First-principles data

HSE06 gives Ag3AuP6 (P-1, No. 2) a theoretical least direct gap of 1.54 eV.

HSE06 gives CsRbTe2 (Pmc21, No. 26) a theoretical least direct gap of 1.85 eV.

HSE06 predicts that RbHoS2 (R-3m) (remark: 4f levels left out) has a theoretical least direct gap of 3.89 eV.

HSE06 predicts that Tl2HgTe2 (Pbam, No. 55) has a theoretical least direct gap of 0.82 eV.

HSE06 gives Nowotny–Juza LiMgAs a theoretical least direct gap of 2.52 eV.

HSE06 predicts that KNaCu2O4 (P2/m, No. 10) has a theoretical least direct gap of 2.75 eV.

r2SCAN+rVV10 gives alpha-SrCr2O4 a theoretical least direct gap of 2.86 eV.

HSE06 predicts that La2Hf5O13 (P1) has a theoretical least direct gap of 5.59 eV.

r2SCANh gives Li4Ba3Ti2N6 (C2/m, No. 12) a theoretical least direct gap of 2.23 eV and a density of 4.65 g/cm³.

HSE06 gives LiScZrO4 (P4322) a theoretical least direct gap of 5.76 eV.

HSE06 gives CsNaH2Se2 (I4/m) a theoretical least direct gap of 3.96 eV.

HSE06 gives Cs3Bi2F9 (R-3m, No. 166) a theoretical least direct gap of 4.15 eV.